1. β-Si3N4(0001) terminated with 6.0 NH2 and 6.0 NH groups per nm², reaction N-Al(NH2)(OiPr)* + NH3 → N-Al(NH2)2* + iPrOH (co-reactant's ligand exchange; following N-H* + AlMe2(OiPr) → N-AlMe(OiPr)* + CH4 and then N-AlMe(OiPr)* + NH3 → N-Al(NH2)(OiPr)* + CH4; the grafted Al is bonded to one N and two NH2 of the surface), in-plane supercell area of 1.50 nm²: r2SCAN+rVV10 (remark: other bonds change too) ΔZPE‡ relative to the adsorbed pre-reaction complex 0.00 eV
2. bare Ru(0001) surface, C atom (in C6H5S; bonded to H and 2 C) of reacted PhSH (split into C6H5S (on Ru) and H (on Ru)), adsorption density 0.99 nm⁻²: PBEsol ΔSCF on r2SCAN+rVV10 geometries (remark: not checked against measurements; other products may be lower) core-level C 1s binding-energy shift (relative to C bonded to H and 2 C in gaseous PhSH, C-C 1.39 to 1.40 Å, after adding the adsorbate-free surface's work function) -0.56 eV
3. splitting of surface-bound SiH4 into adsorbed SiH3 and one hydrogen adatom on the silicon-terminated (112) face of tetragonal MoSi2 precovered with 4.8 chlorine atoms per square nanometer, in-plane cell area 1.24 nm²: r2SCAN+rVV10//rev-vdW-DF2 (remark: the same calculation in rev-vdW-DF2 missed its lab check on clean surfaces' barriers; the saddle has no imaginary mode on a rigid slab; any barrier to entering the layer is left out) apparent activation barrier, referenced to the gas-phase reactant -0.09 eV
4. hydroxyl-terminated MgO(111) (bridging OH, 13.1 nm⁻²), band of the O-H stretch of hydrogen-bonded OH bonded to three Mg (the lower in wavenumber of 2 such; one mode per cell) at the reacting site after the step O-H* + Hf(NMe2)4 → O-Hf(NMe2)3* + HNMe2, in-plane cell area of 0.9 nm²: DFT (PBEsol) (remark: the product may have lower forms) d_avg of the bonds involved in the stretching mode 0.996 angstrom
5. wurtzite GaN in P63mc, Fe_i defect, charge state +1, 3 unpaired electrons, free-carrier scattering neglected, defect concentration 1 × 10²⁰ cm⁻³, directionally averaged: r2SCAN + T-matrix and Boltzmann transport (remark: this method missed its lab check on dopants that give free carriers; the defect's scattering is probably a little low; leaves out scattering by the defect's spin or reorientation) κ_lat at 300 K with defect-induced IFC changes alone (defect mass set to zero) 107 W/(m K)
6. HCOOH* → HCO* + OH* on Mo(321) precovered with 6.3 Br atoms/nm², in-plane cell area 1.11 nm²: optB88-vdW//rev-vdW-DF2 (remark: the same calculation in rev-vdW-DF2 missed its lab check on clean surfaces' barriers; any barrier to entering the layer is left out) apparent activation barrier, referenced to the gas-phase reactant -0.65 eV
7. Ni in Fm-3m, free-standing (111) slab, 1.8 nm thick,, thickness of 9 atomic planes: DFT (PBEsol) (remark: not checked against measurements) excess energy with respect to bulk at 0 K 0.165 eV/atom, excess energy per unit nominal surface area at 0 K 2.29 J m⁻²
8. theta-NTa, diffusion of Ta-site Sn via Ta vacancies, path: the lowest for long-range travel: DFT (PBEsol) (remark: a rival form or path lies close; not checked against measurements) lowest principal value of the migration dipole tensor, P_saddle − ⟨P_ground⟩ with the ground state averaged over its orientations (positive when it dilates the lattice) -2.9 eV, middle principal value of the elastic dipole difference between the transition state and the orientational average of the ground state, positive for expansion 2.8 eV, ΔP_max, largest principal elastic dipole of the transition state after subtracting the orientation-averaged ground-state dipole (positive for dilatation of the crystal) 16.7 eV
9. model 2 of the amorphous SiO2/amorphous InGaZnO4 heterostructure, O atom (bonded to 1 H at 0.97 Å, 1 Ga at 1.83 Å and 1 In at 2.23 Å; bonded to the added H; 2.0 Å into the amorphous InGaZnO4 from the interface) at an O vacancy with added H (charge +3; 2.4 Å into the amorphous InGaZnO4 from the interface) in a stack: HSE06 hybrid DFT (remark: one small model of the interface; includes a wider rearrangement of the stack; an unsure alignment; atoms move off their sites; the passivant doesn't stay bonded at the defect) ground-state intrinsic atomic orbital charge q_IAO of O -0.76 e
10. amorphous In-Ga mixed oxide with a molar In-to-Ga ratio of 2:1, O atom (bonded to 2 In and 2 Ga at 1.84 to 2.43 Å), melt-quench model no. 4, without defects: r2SCAN with semicore states (remark: such values missed their lab check; a learned potential made the glass) ¹⁷O QCC (C_Q) 2.91 MHz
11. 4H-CSi, (Al_Si + Ge_Si) complex, hexagonal–hexagonal Si site pair, spin magnetic moment per defect of 1 μB at charge 0 and 0 μB at charge -1: HISS (remark: the pair isn't bound at some charges) mass-weighted atomic displacement between the relaxed 0 and -1 charge states 0.85 amu^½ Å, peak atomic displacement for the 0/-1 charge-state pair 0.09 angstrom
12. (0001) surface of α-quartz SiO2 bearing 9.7 geminal silanols per nm², band of the O-H stretch of hydrogen-bonded OH bonded to Si (the lower in wavenumber of 2 such; 2 modes per cell) at the reacting site before the step O-H* + SiMe3(NMe2) → O-SiMe3* + HNMe2, in-plane cell area of 1.4 nm²: rev-vdW-DF2 d_avg of the bonds involved in the stretching mode 0.993 angstrom
13. P migration along the Σ5 (210)[001] symmetric tilt grain boundary in fcc Ir: DFT (PBEsol) (remark: the same calculation in r2SCAN missed its lab check) Em of the substitutional P–Ir vacancy pair along [001] 1.55 eV, Em of the substitutional P–Ir vacancy pair along [1-20] 1.96 eV, P interstitial(cy) migration barrier along [001] 1.46 eV, P interstitial(cy) migration barrier along [1-20] 1.91 eV
14. ZrO2 (amorphous), reaction Zr-O + HBr → Zr-Br + H-O of one molecule with one Zr-O bond, single typical site: bond length 2.18 Å, Zr under attack with 7 O neighbors, departing O with 3 Zr neighbors and angles to the bond of 102° and 103°: PBE0-D3(BJ) on r2SCAN+rVV10 geometries (remark: the same calculation in r2SCAN+rVV10 missed its lab check on reaction energies; a learned potential made the glass; other bonds change too; the search is unsure in glasses with a metal; the attacked bond doesn't fully break) energy of the product minus that of the free molecule plus the empty glass 1.43 eV
15. Ag2Ca in Imma, J ⟂ [100] within the (011) surface plane, single crystal, Fuchs-Sondheimer-type diffuse surfaces with p = 0: r2SCAN + a Boltzmann size-effect model (remark: not checked against measurements; its bulk resistivity comes from a calculation that missed its lab check) 295 K resistivity of a 5 nm-thick film 24.2 uOhm cm, 295 K resistivity of a 10 nm-thick film 17.1 uOhm cm, 295 K resistivity of a 20 nm-thick film 13.1 uOhm cm
16. an interstitial H2 molecule in amorphous In-Ga-Zn oxide (In:Ga:Zn = 4:2:3), mean over sites beside voids: HSE06 (relaxed in HSE06) (remark: a learned potential made the glass; not checked against measurements) minimum Ea for one intersite jump of H2 (q = 0) 1.32 eV